Simulation summary

prereaction complex for the ligand exchange WOF<sub>4</sub>(g) + SiH<sub>2</sub>Cl<sub>2</sub>(g) → WOClF<sub>3</sub>(g) + SiH<sub>2</sub>ClF(g), singlet
functional: ωB97X-D3(BJ)
entropy at 298 K and 1 bar relative to the separated reactants: -146.7 J/(mol K)
total Hirshfeld charge on the first reactant's atoms: -0.12 e

the aqueous cleavage of the Si-H bond of SiHF2-H by water, 3 further explicit waters, in pure water, associative path
functional: ωB97M-V/SMD//B3LYP-D4
remark: this method missed its lab check
Gibbs energy barrier at 25 °C (largest rise from the reactants or any minimum reached first): 66.2 kJ/mol
log10 of the Eyring rate per bond in s⁻¹ (25 °C, in pure water): 1.2

step SiH<sub>4</sub>* + F* → SiH<sub>3</sub>* + HF* on the Ru/Si-terminated (110) facet of RuSi in the CsCl structure
functional: r²SCAN+rVV10//rev-vdW-DF2
remark: the same calculation in rev-vdW-DF2 missed its lab check
activation barrier from the separately adsorbed reactants: 1.35 eV

otherwise clean Si(001) 2×1 surface with one Sn atom in the nearest equivalent outermost-layer site not bonded to the site, reaction H* + H* → H2(g) (recombinative desorption) at the two atoms of one dimer (Si-H and Si-H), 2.36 nm² cell
functional: transition-state theory on RPBE//r²SCAN+rVV10
remark: r2SCAN+rVV10 missed its lab check on barriers
log10 of the rate constant of crossing the barrier in s⁻¹ (400 °C): -3.3
log10 of the rate constant of crossing the barrier in s⁻¹ (600 °C): 0.5
log10 of the rate constant of crossing the barrier in s⁻¹ (800 °C): 3.0
log10 of the rate constant of crossing the barrier in s⁻¹ (1000 °C): 4.7

gas-phase reaction ZrEt → Zr + Et
functional: a collision-limit estimate on ωB97M-V//PBE0-D3(BJ)
remark: not checked against measurements; a ground state's spin is unsure; spin-orbit coupling is treated only roughly
log10 of an upper bound on the high-pressure rate constant in s⁻¹ (200 °C): -8.2
log10 of an upper bound on the high-pressure rate constant in s⁻¹ (300 °C): -3.9
log10 of an upper bound on the high-pressure rate constant in s⁻¹ (400 °C): -0.9

Si substituting for Co at the coincidence interface of Si-terminated CoSi2(111) with Ti(0001), one antisite atom per 0.86 nm², matched at 7:12 surface cells, rotated by 10.9°, Ti strained by -2.2% and -2.2%
functional: r²SCAN
remark: this method missed its lab check; an idealized interface, with no sites tried inside the Ti; the partner has distorted; the fracture surfaces are metastable; the host has moments that may be an artifact; the interface was relaxed in a higher electronic state; the conductor would break within itself first
Rice-Wang change in the work of separation per antisite atom (negative if embrittling) (antisite atom on the Ti fracture surface): -2.32 eV
change in the work of separation per area (antisite atom on the Ti fracture surface): -0.43 J/m²

gaseous COCl2, name: carbonyl chloride
functional: ωB97X-D3(BJ)
harmonic wavenumber (mode 1 of 6 in ascending order): 308 cm-1
harmonic wavenumber (mode 2 of 6 in ascending order): 456 cm-1
harmonic wavenumber (mode 3 of 6 in ascending order): 597 cm-1
harmonic wavenumber (mode 4 of 6 in ascending order): 605 cm-1
harmonic wavenumber (mode 5 of 6 in ascending order): 890 cm-1
harmonic wavenumber (mode 6 of 6 in ascending order): 1901 cm-1

thermal-mode ALD of MoSi<sub>2</sub>, step 1 Mo(C<sub>6</sub>H<sub>6</sub>)<sub>2</sub>, step 2 SiH<sub>2</sub>I<sub>2</sub>, on the Si-terminated tetragonal MoSi<sub>2</sub>(112) growth surface, doses: 10 Pa for 2 s then 100 Pa for 10 s, with 5 s purges
functional: a mean-field microkinetic model on RPBE//rev-vdW-DF2 (worse than guessing on published processes)
remark: this model missed its lab check; the model has no sink for the precursor's carbon, so any that stays limits growth; some by-products' volatility is assumed; saturation is unsure, as dense layers rebuild the surface; no growth of MoSi2; that may be false, as this functional puts deposition too far uphill
net Mo growth per cycle (100 °C): 0.00 atoms/nm²
net Si growth per cycle (100 °C): 0.00 atoms/nm²
net Mo growth per cycle (200 °C): 0.00 atoms/nm²
net Si growth per cycle (200 °C): 0.00 atoms/nm²
net Mo growth per cycle (300 °C): 0.00 atoms/nm²
net Si growth per cycle (300 °C): 0.00 atoms/nm²